Calculated properties

RPBE on rescaled r2SCAN geometries gives an interstitial oxygen atom paired with a substitutional phosphorus atom on the copper site in copper (Cu) (Fm$\bar{3}$m) (separated by 3.24 Å, 3 host atoms adjacent to both, 6 Cu around O, 108-site supercell) (remark: not checked against measurements; may not be converged with the k-mesh) an E$_b$ (positive if bound) of 0.029 eV.
RPBE on r2SCAN+rVV10 geometries gives one Li atom on free-standing pristine monolayer 1T-HfS2 (remark: the same calculation in r2SCAN+rVV10 missed its lab check) a binding energy at the most stable site, relative to the free atom (positive = bound) of 2.60 eV.
rev-vdW-DF2 on r2SCAN+rVV10 geometries gives one oxygen atom on suspended defect-free graphene (remark: barely checked against measurements) a binding energy at the most stable site (relative to the free atom, positive if bound) of 2.18 eV and an energy relative to ½ O2 (at its deepest site) of 0.88 eV.
r2SCAN+rVV10 predicts that a single Co adatom on suspended graphene with one C vacancy, biaxially stretched by 2% (remark: this method missed its lab check) has a binding energy at the most stable site, relative to the free atom (positive = bound) of 7.61 eV, a transition-state energy for penetration relative to the free atom of -5.56 eV, an E$_f$ at the lowest-energy site (μ_Co = bulk Co) of -2.72 eV, a formation energy of the pass-through transition state, referenced to bulk Co of -0.67 eV, a most favourable site energy, adatom on the perfect sheet taken as zero of -6.64 eV and an energy at the through-sheet saddle point with respect to an adatom on the defect-free sheet of -4.59 eV.
HSE06+rVV10 on r2SCAN+rVV10 geometries gives lone Cs atom on a substrate-free h-BN monolayer with a four-atom hole left by taking out one N and its three nearest neighbours (remark: the same calculation in r2SCAN+rVV10 missed its lab check) a binding energy at the most stable site, relative to the free atom (positive = bound) of 3.96 eV, a transition-state energy for penetration relative to the free atom of -2.93 eV, a most favourable site energy, adatom on the perfect sheet taken as zero of -3.68 eV and an energy at the through-sheet saddle point with respect to an adatom on the defect-free sheet of -2.65 eV.
r2SCAN+rVV10 predicts that one Mo atom on defect-free freestanding single-layer 1T-HfSe$_2$ (remark: this method missed its lab check; may not be converged) has a binding energy at the most stable site, relative to the free atom (positive = bound) of 2.73 eV, a transition-state energy for penetration relative to the free atom of -0.69 eV, an E$_f$ at the lowest-energy site (μ_Mo = bulk Mo) of 3.26 eV and a formation energy of the pass-through transition state, referenced to bulk Mo of 5.30 eV.
r2SCAN+rVV10 predicts that lone aluminum atom on a free-standing one-layer 1H-WS$_2$ membrane with a small pore of two neighbouring missing S columns (remark: this method missed its lab check) has a binding energy at the most stable site, relative to the free atom (positive = bound) of 2.94 eV, a transition-state energy for penetration relative to the free atom of -1.32 eV, an E$_f$ at the lowest-energy site (μ_Al = bulk Al) of 0.80 eV, a formation energy of the pass-through transition state, referenced to bulk Al of 2.41 eV, a most favourable site energy, adatom on the perfect sheet taken as zero of -1.85 eV and an energy at the through-sheet saddle point with respect to an adatom on the defect-free sheet of -0.24 eV.
HSE06+rVV10 on r2SCAN+rVV10 geometries gives an isolated Na adatom on free-standing graphene containing a Stone-Wales defect (remark: the same calculation in r2SCAN+rVV10 missed its lab check) a binding energy at the most stable site, relative to the free atom (positive = bound) of 1.22 eV, a transition-state energy for penetration relative to the free atom of 7.86 eV, a most favourable site energy, adatom on the perfect sheet taken as zero of -0.42 eV and an energy at the through-sheet saddle point with respect to an adatom on the defect-free sheet of 8.65 eV.
RPBE on r2SCAN+rVV10 geometries gives one Mg atom on suspended graphene bearing a triple-vacancy defect (remark: the same calculation in r2SCAN+rVV10 missed its lab check) a binding energy at the most stable site, relative to the free atom (positive = bound) of 2.24 eV, a transition-state energy for penetration relative to the free atom of -1.71 eV, a most favourable site energy, adatom on the perfect sheet taken as zero of -2.29 eV and an energy at the through-sheet saddle point with respect to an adatom on the defect-free sheet of -1.76 eV.
rev-vdW-DF2 on r2SCAN+rVV10 geometries predicts that Al on free-standing pristine 1L 1H-WSe$_2$ under +4% biaxial strain (tensile) (remark: the same calculation in r2SCAN+rVV10 missed its lab check) has a binding energy at the most stable site, relative to the free atom (positive = bound) of 1.14 eV and a transition-state energy for penetration relative to the free atom of 0.26 eV.
r2SCAN+rVV10 gives one Fe atom on free-standing 1L 1H-MoS$_2$ with a 21.8°-misoriented 5-7 tilt boundary with Mo-Mo bonds (remark: this method missed its lab check) a binding energy at the most stable site, relative to the free atom (positive = bound) of 4.51 eV, a transition-state energy for penetration relative to the free atom of -3.66 eV, an E$_f$ at the lowest-energy site (μ_Fe = bulk Fe) of 0.38 eV, a formation energy of the pass-through transition state, referenced to bulk Fe of 1.22 eV, a most favourable site energy, adatom on the perfect sheet taken as zero of -2.43 eV and an energy at the through-sheet saddle point with respect to an adatom on the defect-free sheet of -1.59 eV.
r2SCAN+rVV10 gives one tin atom on an unsupported hexagonal BN monolayer with a 21.8° tilt boundary of five- and seven-membered rings, with B-B bonds (remark: this method missed its lab check) a binding energy at the most stable site, relative to the free atom (positive = bound) of 0.85 eV, a transition-state energy for penetration relative to the free atom of 5.09 eV, an E$_f$ at the lowest-energy site (μ_Sn = bulk Sn) of 2.54 eV, a formation energy of the pass-through transition state, referenced to bulk Sn of 8.48 eV, a most favourable site energy, adatom on the perfect sheet taken as zero of -0.29 eV and an energy at the through-sheet saddle point with respect to an adatom on the defect-free sheet of 5.64 eV.
rev-vdW-DF2 on r2SCAN+rVV10 geometries gives one Al atom on free-standing graphene with a four-atom hole (one C and its three neighbours) whose 6 rim atoms each carry one H (remark: the same calculation in r2SCAN+rVV10 missed its lab check) a binding energy at the most stable site, relative to the free atom (positive = bound) of 2.05 eV, a transition-state energy for penetration relative to the free atom of -0.72 eV, a most favourable site energy, adatom on the perfect sheet taken as zero of -0.91 eV and an energy at the through-sheet saddle point with respect to an adatom on the defect-free sheet of 0.43 eV.
r2SCAN+rVV10 gives one Cu atom adsorbed on 6% biaxially tensile-strained free-standing pristine monolayer h-BN (remark: this method missed its lab check) a binding energy at the most stable site, relative to the free atom (positive = bound) of 0.72 eV, a transition-state energy for penetration relative to the free atom of 3.06 eV, an E$_f$ at the lowest-energy site (μ_Cu = bulk Cu) of 3.42 eV and a formation energy of the pass-through transition state, referenced to bulk Cu of 7.20 eV.
RPBE on r2SCAN+rVV10 geometries predicts that lone rhenium atom on a free-standing one-layer 1T-SnS$_2$ membrane with two S vacancies, one in each face and as near each other as possible (remark: the same calculation in r2SCAN+rVV10 missed its lab check; a second code binds it more weakly) has a binding energy at the most stable site, relative to the free atom (positive = bound) of 5.42 eV.
RPBE on r2SCAN+rVV10 geometries predicts that one Mo atom on free-standing graphene with a single C vacancy, at 6% biaxial tension (remark: the same calculation in r2SCAN+rVV10 missed its lab check) has a binding energy at the most stable site, relative to the free atom (positive = bound) of 7.92 eV, a transition-state energy for penetration relative to the free atom of -5.92 eV, a most favourable site energy, adatom on the perfect sheet taken as zero of -7.42 eV and an energy at the through-sheet saddle point with respect to an adatom on the defect-free sheet of -5.43 eV.
HSE06+rVV10 on r2SCAN+rVV10 geometries predicts that lone silver atom on a free-standing one-layer 1T-SnS$_2$ membrane with two S vacancies, one in each face and as near each other as possible (remark: the same calculation in r2SCAN+rVV10 missed its lab check) has a binding energy at the most stable site, relative to the free atom (positive = bound) of 1.95 eV, a transition-state energy for penetration relative to the free atom of -1.31 eV, a most favourable site energy, adatom on the perfect sheet taken as zero of -0.42 eV and an energy at the through-sheet saddle point with respect to an adatom on the defect-free sheet of 0.22 eV.
rev-vdW-DF2 on r2SCAN+rVV10 geometries gives Ni adatom on a free-standing GaS monolayer containing a single top-layer S vacancy (remark: the same calculation in r2SCAN+rVV10 missed its lab check) a binding energy at the most stable site, relative to the free atom (positive = bound) of 5.34 eV and a transition-state energy for penetration relative to the free atom of -2.69 eV.
r2SCAN+rVV10 on rev-vdW-DF2 geometries predicts that one Zr atom on suspended single-layer 1H-TaS$_2$ containing one Ta vacancy (remark: this method missed its lab check; noisy, as this method makes the sheet falsely magnetic) has a binding energy at the most stable site, relative to the free atom (positive = bound) of 12.60 eV, a transition-state energy for penetration relative to the free atom of -8.82 eV, a most favourable site energy, adatom on the perfect sheet taken as zero of -5.81 eV and an energy at the through-sheet saddle point with respect to an adatom on the defect-free sheet of -2.03 eV.
rev-vdW-DF2 on r2SCAN+rVV10 geometries predicts that Mo (single atom) / free-standing pristine 1L 1H-MoS$_2$ (remark: the same calculation in r2SCAN+rVV10 missed its lab check; a lower state that displaces an atom of the sheet isn't counted) has a binding energy at the most stable site, relative to the free atom (positive = bound) of 2.47 eV.
RPBE on r2SCAN+rVV10 geometries gives lone ruthenium atom on a free-standing one-layer 1T-TiS$_2$ membrane with two S vacancies, one in each face and as near each other as possible (remark: the same calculation in r2SCAN+rVV10 missed its lab check; includes a lasting relaxation of the sheet; the empty opening is metastable) a binding energy at the most stable site, relative to the free atom (positive = bound) of 4.66 eV, a transition-state energy for penetration relative to the free atom of -3.71 eV, a most favourable site energy, adatom on the perfect sheet taken as zero of -0.25 eV and an energy at the through-sheet saddle point with respect to an adatom on the defect-free sheet of 0.69 eV.
r2SCAN+rVV10 gives one Bi atom on free-standing pristine monolayer 1T-SnS2 (remark: this method missed its lab check; may not be converged) a binding energy at the most stable site, relative to the free atom (positive = bound) of 1.13 eV, a transition-state energy for penetration relative to the free atom of 2.74 eV, an E$_f$ at the lowest-energy site (μ_Bi = bulk Bi) of 1.41 eV and a formation energy of the pass-through transition state, referenced to bulk Bi of 5.29 eV.
HSE06+rVV10 on r2SCAN+rVV10 geometries predicts that Fe single atom on free-standing 1L h-BN with a four-atom vacancy cluster (one N plus three neighbours) whose 6 rim atoms are substituted by O (remark: the same calculation in r2SCAN+rVV10 missed its lab check) has a binding energy at the most stable site, relative to the free atom (positive = bound) of 0.12 eV, a transition-state energy for penetration relative to the free atom of 0.46 eV, a most favourable site energy, adatom on the perfect sheet taken as zero of -0.13 eV and an energy at the through-sheet saddle point with respect to an adatom on the defect-free sheet of 0.45 eV.
rev-vdW-DF2 on r2SCAN+rVV10 geometries gives one Mo atom on free-standing monolayer 1H-WS2 with two neighbouring empty S columns (remark: the same calculation in r2SCAN+rVV10 missed its lab check) a binding energy at the most stable site, relative to the free atom (positive = bound) of 4.87 eV, a transition-state energy for penetration relative to the free atom of -2.67 eV, a most favourable site energy, adatom on the perfect sheet taken as zero of -3.89 eV and an energy at the through-sheet saddle point with respect to an adatom on the defect-free sheet of -1.69 eV.